Y4C2Se (R-3m) by r2SCAN+rVV10 → interband ε2 (3 eV) 7.8, interband ε2 (5 eV) 5.9
Sc2FeGeC (P4/mmm) by r2SCAN meta-GGA → interband ε2 (0.5 eV) 53, interband ε2 (0.75 eV) 37, interband ε2 (1 eV) 22, interband ε2 (1.25 eV) 22, interband ε2 (1.5 eV) 19, interband ε2 (2 eV) 14
Cu2C2N3H2Cl2 (Imma) by r2SCAN meta-GGA → interband ε2 (3 eV) 0.56, interband ε2 (5 eV) 2.5
U2PtC2 (I4/mmm) by r2SCAN meta-GGA → interband ε2 (3 eV) 17, interband ε2 (5 eV) 7.7
LaIrPtGa5 (Imm2) by r2SCAN meta-GGA → interband ε2 (0.5 eV) 38, interband ε2 (0.75 eV) 40, interband ε2 (1 eV) 36, interband ε2 (1.25 eV) 29, interband ε2 (1.5 eV) 24, interband ε2 (2 eV) 21
La3Pd7As4 (C2/m) by r2SCAN meta-GGA → interband ε2 (3 eV) 13, interband ε2 (5 eV) 7.7
Ba3RhIn (C2/m) by r2SCAN meta-GGA → interband ε2 (3 eV) 9.8, interband ε2 (5 eV) 3.3
YTa2Fe3 (P4/mmm) by r2SCAN meta-GGA → interband ε2 (0.5 eV) 55, interband ε2 (0.75 eV) 49, interband ε2 (1 eV) 42, interband ε2 (1.25 eV) 33, interband ε2 (1.5 eV) 27, interband ε2 (2 eV) 22